PBEsol against the same mixture relaxed again predicts that Ni3Si2 (Cmcm) (compare: mixture) has an energy in PBEsol above the mixture of its competing phases of 3 meV per atom.
PBEsol against the same mixture relaxed again gives the gallium hafnium nitride Ga2Hf5N3 (R-3m) (compare: mixture) an energy in PBEsol above the mixture of its competing phases of 18 meV per atom.
PBEsol against the same mixture relaxed again predicts that the niobium nickel telluride NbNi6Te2 (I4mm) (compare: mixture) has an energy in PBEsol above the mixture of its competing phases of -7 meV per atom.
PBEsol against the same mixture relaxed again predicts that Y2O2(O2) (C2/m) (compare: mixture) has an energy in PBEsol above the mixture of its competing phases of -15 meV per atom.
PBEsol against the same mixture relaxed again gives InSb2Te4 (R-3m) (compare: mixture) an energy in PBEsol above the mixture of its competing phases of 9 meV per atom.
PBEsol against the same mixture relaxed again predicts that the barium magnesium germanide BaMg6Ge2 (P4/mmm) (compare: mixture) has an energy in PBEsol above the mixture of its competing phases of 28 meV per atom.
PBEsol against the same mixture relaxed again gives the zirconium palladium antimonide ZrPdSb (Pnma) (compare: mixture) an energy in PBEsol above the mixture of its competing phases of -19 meV per atom.